Calculated properties

trigonal SrMgAu2Ge2 in P-3m1 by LDA -> computed band gap 0.00 eV
rhombohedral Li2PbGeCl6 in R3, neutral Ge on the Li site (site 2 of 2), 40-atom cell by BEEF-vdW -> computed widest gap near the Fermi level 2.947 eV, computed gap between filled and empty levels 0.257 eV
hexagonal BaPb2Br3I3 in P-6 by r2SCAN -> bulk modulus 33 GPa
Co3Ag in P-6m2, (11-20) surface, 3.9 Å film by r2SCAN -> density of states within about 0.2 eV of the Fermi level 0.606 states/eV per atom, spin polarisation near the Fermi level -64.51 %, largest spin moment on one atom 2.085 μB
tetragonal Nb4Co5Sb5 in I-4, neutral Sb on the Co site (7-fold site), 28-atom cell by PBEsol (remark: doubtful: the moment doesn't fit the electron count, so bands are partly filled on this k-mesh) -> net spin moment of the cell 0.714 μB, largest spin moment on one atom 0.141 μB
rhombohedral In3Te4 in R-3m, As incorporated on the In sublattice (site 1 of 2), 1 in 12 by r2SCAN -> density of states within about 0.4 eV of the Fermi level 0.263 states/eV per atom
C15 NbCr2 in Fd-3m, Cu substituting for Cr, 1 in 16 by PBEsol (remark: doubtful: the average over energy may be far from the value at the Fermi level itself, and can even change the other way) -> density of states within about 0.4 eV of the Fermi level 1.055 states/eV per atom
CaCo2P2, (100) thin film, about 8 Å thick (on the ordered crystal's own axes), with Sr for the outermost Ca by PBEsol+DMFT -> largest lasting moment of a d shell in the paramagnet 0.284 μB, largest instantaneous moment of a d shell 1.417 μB, mass enhancement of the quasiparticles 1.375